Calculated properties

Mg2SnO4 in Pbam (T/K = 300) was studied in r2SCAN, where its phonon frequency at 50% of cumulative κ_lat (grain size 100 nm) equals 135 cm^-1 and its phonon frequency at 90% of cumulative κ_lat (grain size 100 nm) equals 339 cm^-1.

EuMoO4 in I41/a (T/K = 600) was studied in r2SCAN, where its phonon frequency at 50% of cumulative κ_lat (grain size 100 nm) equals 64 cm^-1 and its phonon frequency at 90% of cumulative κ_lat (grain size 100 nm) equals 290 cm^-1.

Within r2SCAN+rVV10, P-Cu2WS4 (T/K = 600) is found to have a phonon frequency at 50% of cumulative κ_lat (grain size 100 nm) of 52 cm^-1 and a phonon frequency at 90% of cumulative κ_lat (grain size 100 nm) of 110 cm^-1.

Within r2SCAN+rVV10, Ba2SrS3 in P-3m1 (T/K = 600) is found to have a phonon frequency at 50% of cumulative κ_lat (grain size 100 nm) of 57 cm^-1 and a phonon frequency at 90% of cumulative κ_lat (grain size 100 nm) of 120 cm^-1.

Rb6O2Se in P31m (T/K = 300) was studied in r2SCAN+rVV10, where its phonon frequency at 50% of cumulative κ_lat (grain size 100 nm) equals 28 cm^-1 and its phonon frequency at 90% of cumulative κ_lat (grain size 100 nm) equals 85 cm^-1.

Within r2SCAN, BiGaO3 in Pmc21 (T/K = 300) is found to have a phonon frequency at 50% of cumulative κ_lat (grain size 100 nm) of 68 cm^-1 and a phonon frequency at 90% of cumulative κ_lat (grain size 100 nm) of 392 cm^-1.

YAuO3 in P21/m (T/K = 600) was studied in r2SCAN, where its phonon frequency at 50% of cumulative κ_lat (grain size 100 nm) equals 90 cm^-1 and its phonon frequency at 90% of cumulative κ_lat (grain size 100 nm) equals 279 cm^-1.

Li2SrSnS4 in I-42m (at 300 K) was studied in r2SCAN, where its phonon frequency at 50% of cumulative κ_lat (grain size 100 nm) equals 62 cm^-1 and its phonon frequency at 90% of cumulative κ_lat (grain size 100 nm) equals 175 cm^-1.

Ag2PdPt3S8 in P2/m (T/K = 600) was studied in r2SCAN, where its phonon frequency at 50% of cumulative κ_lat (grain size 100 nm) equals 46 cm^-1 and its phonon frequency at 90% of cumulative κ_lat (grain size 100 nm) equals 159 cm^-1.

Within r2SCAN+U, ScWMoO6 in P-31c (T/K = 600) is found to have a phonon frequency at 50% of cumulative κ_lat (grain size 100 nm) of 74 cm^-1 and a phonon frequency at 90% of cumulative κ_lat (grain size 100 nm) of 227 cm^-1.

Dy4B6O15 in C2/c (T/K = 300) was studied in r2SCAN, where its phonon frequency at 50% of cumulative κ_lat (grain size 100 nm) equals 70 cm^-1 and its phonon frequency at 90% of cumulative κ_lat (grain size 100 nm) equals 425 cm^-1.

Within r2SCAN, dolomite-type BaSn(BO3)2 (T/K = 600) is found to have a phonon frequency at 50% of cumulative κ_lat (grain size 100 nm) of 62 cm^-1 and a phonon frequency at 90% of cumulative κ_lat (grain size 100 nm) of 229 cm^-1.